Simulation summary

a shorted capacitor of polar (Pca21) Hf0.5Zr0.5O2 (001) between Mo(111) electrodes, 8 cation planes thick, ordered alloy, bcc Mo strained to fit the film, abrupt single-domain model, polarization counted from cubic fluorite, at the interface that the polarization points toward by r2SCAN+rVV10 (remark: not checked against measurements; the electrode is strained by up to 6.3%; an electrode reconstructed) => interlayer spacing between the last cation layer of the film and the first electrode layer 2.07 Å, first-layer buckling of the electrode 0.17 Å, area-normalized Bader charge of the adjacent half-electrode -0.65 e/nm², Bader atomic charge averaged over the film's outermost O atoms -1.28 e, Δz_max of the film's O beyond its outermost cations 0.70 Å
Al(001)/wz-AlN(0001)/Al(001) heterostructure under short-circuit conditions, 8 cation planes thick, fcc Al strained to fit the film, abrupt single-domain model, at the interface that the polarization points toward by r2SCAN+rVV10 (remark: not checked against measurements; an electrode reconstructed) => interlayer spacing between the last cation layer of the film and the first electrode layer 2.55 Å, first-layer buckling of the electrode 0.12 Å, area-normalized Bader charge of the adjacent half-electrode -4.10 e/nm², Bader atomic charge averaged over the film's outermost N atoms -2.40 e, Δz_max of the film's N beyond its outermost cations -0.60 Å
a shorted capacitor of wurtzite GaN (0001) between Hf-ended HfN(111) electrodes, 8 cation planes thick, rock-salt HfN strained to fit the film, single domain, at the interface that the polarization points away from by r2SCAN+rVV10 (remark: not checked against measurements; an interface reacted) => interlayer spacing between the last cation layer of the film and the first electrode layer 3.05 Å, first-layer buckling of the electrode 0.00 Å, area-normalized Bader charge of the adjacent half-electrode 15.66 e/nm², Bader atomic charge averaged over the film's outermost N atoms -1.65 e, Δz_max of the film's N beyond its outermost cations 2.07 Å
shorted metal-ferroelectric-metal structure of Pca2_1 Hf0.5Zr0.5O2(001) with Ti-terminated TiN(111) as top and bottom electrodes, 8 cation planes thick, ordered alloy, rock-salt TiN strained to fit the film, abrupt single-domain model, polarization counted from cubic fluorite, with 1/6 O added for each outermost cation at its top interface, polarized away from the top interface, at the interface that the polarization points away from by r2SCAN+rVV10 (remark: not checked against measurements; the film became distorted at an interface) => interlayer spacing between the last cation layer of the film and the first electrode layer 2.78 Å, first-layer buckling of the electrode 0.16 Å, area-normalized Bader charge of the adjacent half-electrode 7.13 e/nm², Bader atomic charge averaged over the film's outermost O atoms -1.40 e, Δz_max of the film's O beyond its outermost cations 1.64 Å
orthorhombic (Pca2_1) Hf0.5Zr0.5O2(001) ferroelectric capacitor with W(110) electrodes at zero bias, 8 cation planes thick, ordered alloy, bcc W strained to fit the film, abrupt single-domain model, polarization counted from cubic fluorite, with Ta in place of all the outermost cations and 1/2 O added for each outermost cation at its top interface, polarized toward the top interface, at the interface that the polarization points away from by r2SCAN+rVV10 (remark: not checked against measurements) => interlayer spacing between the last cation layer of the film and the first electrode layer 2.78 Å, first-layer buckling of the electrode 0.23 Å, area-normalized Bader charge of the adjacent half-electrode 3.14 e/nm², Bader atomic charge averaged over the film's outermost O atoms -1.26 e, Δz_max of the film's O beyond its outermost cations 1.48 Å
a shorted capacitor of wurtzite AlN (0001) between Ag(111) electrodes, 8 cation planes thick, fcc Ag strained to fit the film, abrupt single-domain model, at the interface that the polarization points away from by r2SCAN+rVV10 (remark: not checked against measurements; the electrode is strained by up to 5.3%; an electrode reconstructed) => interlayer spacing between the last cation layer of the film and the first electrode layer 2.70 Å, first-layer buckling of the electrode 0.16 Å, area-normalized Bader charge of the adjacent half-electrode 2.84 e/nm², Bader atomic charge averaged over the film's outermost N atoms -2.09 e, Δz_max of the film's N beyond its outermost cations 0.58 Å
a shorted capacitor of polar (Pca21) Hf0.5Zr0.5O2 (111) between Ru(0001) electrodes, 6 cation planes thick, ordered alloy, hcp Ru strained to fit the film, abrupt single-domain model, polarization counted from cubic fluorite, with La in place of all the outermost cations and 1/2 O removed for each outermost cation at its top interface, polarized away from the top interface, at the interface that the polarization points away from by r2SCAN+rVV10 (remark: not checked against measurements; the film reconstructed here) => interlayer spacing between the last cation layer of the film and the first electrode layer 3.07 Å, first-layer buckling of the electrode 0.19 Å, area-normalized Bader charge of the adjacent half-electrode 0.78 e/nm², Bader atomic charge averaged over the film's outermost O atoms -1.20 e, Δz_max of the film's O beyond its outermost cations 1.50 Å
a shorted capacitor of wurtzite AlN (0001) between Ti-ended TiN(111) electrodes, 8 cation planes thick, rock-salt TiN strained to fit the film, abrupt single-domain model, at the interface that the polarization points toward by r2SCAN+rVV10 (remark: not checked against measurements; the film reconstructed here) => interlayer spacing between the last cation layer of the film and the first electrode layer 2.26 Å, first-layer buckling of the electrode 0.00 Å, area-normalized Bader charge of the adjacent half-electrode 4.60 e/nm², Bader atomic charge averaged over the film's outermost N atoms -2.41 e, Δz_max of the film's N beyond its outermost cations -0.63 Å
a shorted capacitor of wurtzite Al0.67Sc0.33N (0001) between Ir(110) electrodes, 8 cation planes thick, ordered alloy with zigzag chains of the rarer cation, fcc Ir strained to fit the film, abrupt single-domain model, at the interface that the polarization points toward by r2SCAN+rVV10 (remark: not checked against measurements) => interlayer spacing between the last cation layer of the film and the first electrode layer 1.98 Å, first-layer buckling of the electrode 0.22 Å, area-normalized Bader charge of the adjacent half-electrode -5.14 e/nm², Bader atomic charge averaged over the film's outermost N atoms -2.12 e, Δz_max of the film's N beyond its outermost cations -0.31 Å